Computed values

With rev-vdW-DF2//r2SCAN+rVV10, we obtain for the reaction Ru(tmm)(CO)3 → C7H5O3Ru* + H* (by C-H scission; Ru(tmm)(CO)3 = tricarbonyl(trimethylenemethane)ruthenium) on Pt (111), bare (cell footprint 1.07 nm²) (remark: r2SCAN+rVV10 missed its lab check on barriers; its electronic state is in doubt; the adsorbed molecule has a nearly broken bond) an activation energy from the adsorbed state of 0.97 eV.
Calculations on the etch step *AlCl2 + Cl2(g) → *AlCl2-Cl + Cl (on 1 Al and 1 N) (Cl2 splitting its Cl-Cl bond; once the site has reacted with 2 Cl2) on bare AlN(10-10) (0.93 nm² cell) with ωB97M-V//r2SCAN+rVV10 (remark: not checked against measurements; a barrierless path may exist; a higher saddle may lie on the way; a lower path may exist; the saddle covers only a later part of the step) yield an activation barrier relative to the initial state of 0.13 eV and an E_TS − E_separated reactants of -3.20 eV.
Calculations on the reaction N2(g) → N2* (addition to dangling bonds; one N atom bonds to each site) at two neighbouring atoms of a step's edge (bare Si and bare Si) on otherwise H-terminated 4H-SiC(000-1) with bilayer steps (cell cross-section 2.62 nm² parallel to the surface) with RPBE//r2SCAN+rVV10 (remark: r2SCAN+rVV10 missed its lab check on barriers; a spin crossing wasn't calculated; its electronic state is in doubt) yield an activation barrier relative to the adsorbed state of 0.31 eV, a reverse activation energy of 0.39 eV and an effective energy barrier (largest climb from any state to any later state on the path) of 0.35 eV.
Calculations on the etch step (*Ge)(*Si)(*SiF)SiF + HF(g) → (*Ge)(*Si)SiF2 + *SiHF (HF breaking the Si-Si dimer bond; Ge in place of one of the site's Si neighbours) on Si(100)-(2×1) passivated with one F per dimer atom (two per dimer) (simulation cell with a 1.18 nm² cross-section parallel to the surface) with ωB97M-V//r2SCAN+rVV10 (remark: r2SCAN+rVV10 missed its lab check on barriers) yield an activation barrier relative to the adsorbed state of 1.69 eV, an E_TS − E_separated reactants of 1.28 eV and a reverse activation energy of 3.02 eV.
With optB88-vdW//r2SCAN+rVV10, we obtain for the reaction C6H6N* + H* → aniline at a full inhibitor layer of aniline (bound by aniline + OH* → C6H6N* + H2O; 2.3 per nm²) on m-ZrO2(-111) hydroxylated with 4.5 bridging OH nm⁻² (cell footprint 1.33 nm²) (remark: r2SCAN+rVV10 missed its lab check on layers' densities and losses) an activation energy (E_act) of 0.29 eV, an energy change of reaction, with the products still adsorbed of -0.20 eV, a reaction energy including product desorption of 1.58 eV and a desorption energy E_des of the gas-phase product of 1.77 eV.
Calculations on the reaction RuO2(μ-O)2* + H2 → RuHO(OH)(μ-O)2* on amorphous Si3N4 with 4.3 NH2 and 4.3 NH per nm², carrying the product of RuO4 → RuO4* (with new covalent bonds) (cell footprint 1.16 nm²) with rev-vdW-DF2//r2SCAN+rVV10 (remark: not checked against measurements; a spin crossing wasn't calculated; its edge-sharing tetrahedra may be unusually reactive; its electronic state is in doubt; one patch of a glass that a learned potential made; the precursor's own reaction is doubtful; the slab has a lower form) yield an activation energy from the adsorbed state of 1.05 eV and an energy of the transition state with respect to the separated reactants of 0.97 eV.
Calculations on the reaction OH* + BuSH → SBu* + H2O (BuSH = butanethiol) on amorphous Si2N2O slab bearing NH2 (1.7 nm⁻²), OH (3.4 nm⁻²) and NH (3.4 nm⁻²) (cell footprint 1.18 nm²) with HSE06-D3(BJ)//r2SCAN+rVV10 (remark: r2SCAN+rVV10 missed its lab check on barriers; its edge-sharing tetrahedra may be unusually reactive; one patch of a glass that a learned potential made; the slab has a lower form) yield an activation energy from the adsorbed state of 1.52 eV and an energy of the transition state with respect to the separated reactants of 0.71 eV.
Calculations on the reaction [C4H10O3Si]H* + MoCl5 → [C4H10O3Si]MoCl4* + HCl at a full inhibitor layer of butyltrihydroxysilane (bound by Si(nBu)(OH)3 → SiC4H11O3* + ½ H2; 5.6 per nm²), less one molecule per cell, on bare TiN(100) (1.78 nm² cell) with r2SCAN+rVV10 (remark: not checked against measurements; the adsorbed precursor is ionized, so this holds only at about one per cell) yield an activation energy from the adsorbed state of 1.15 eV.
Calculations on the etch step (*O)Si(CH3)3 + HI(g) → (*O)SiI(CH3)2 + CH4(g) (HI replacing CH3) on α-cristobalite SiO2(101) with 2.4 OSiMe3 and 2.4 OH per nm² (1.63 nm² cell) with ωB97M-V//r2SCAN+rVV10 (remark: r2SCAN+rVV10 missed its lab check on barriers) yield an activation barrier relative to the adsorbed state of 1.37 eV, an E_TS − E_separated reactants of 1.18 eV, a transition-state energy relative to the adsorbed products of 2.41 eV and a max_(i<j) (E_j − E_i) along the reaction path, including desorption of 1.37 eV.
With ωB97M-V//r2SCAN+rVV10, we obtain for the ligand transfer F* + HCl → Cl* + HF, which hands Cl to a top Al atom (originally bonded to 6 F) on α-AlF3(01-12), six-coordinated site (simulation cell with a 1.92 nm² cross-section parallel to the surface) (remark: r2SCAN+rVV10 missed its lab check on barriers; a higher saddle may lie on the way; a lower path may exist; the barrier may be largely the molecule's release from another site; the saddle may be that of another motion) an activation barrier relative to the adsorbed state of 1.27 eV, an E_TS − E_separated reactants of 0.31 eV, a transition-state energy relative to the adsorbed products of 1.32 eV and a max_(i<j) (E_j − E_i) along the reaction path, including desorption of 1.32 eV.
Calculations on the ligand transfer F* + Hhfac → hfac* + HF, which hands hfac to a top Hf atom (originally bonded to 6 F) on amorphous HfF4 model (simulation cell with a 1.39 nm² cross-section parallel to the surface) with r2SCAN+rVV10 (remark: this method missed its lab check on barriers; a lower path may exist; one site of one small amorphous model; the saddle may be that of another motion) yield an activation barrier relative to the adsorbed state of 1.54 eV, an E_TS − E_separated reactants of 0.01 eV and a transition-state energy relative to the adsorbed products of 0.02 eV.
With r2SCAN on r2SCAN+rVV10 geometries, we obtain for the reaction Si-N + NH3 → Si-NH2 + H-N of one molecule with one Si-N bond in amorphous Si46N32C26H28 (SiCN:H, [H] = 21 at.%) (arithmetic mean across 3 typical bonds) (remark: barely checked against measurements; the glass is a bond-switching model; this glass's gap and easiest reactions may be those of defects; probably about 0.2 eV too low, to judge by coupled cluster on molecules; many such bonds gave no path; at some sites the attacked bond doesn't fully break; at some sites the search may have missed a lower form; at some sites a higher saddle may lie on the way; at some sites it includes the molecule's move from another atom, where it may react more easily) an E_act with respect to the molecule's most favorable state next to the bond of 2.12 eV.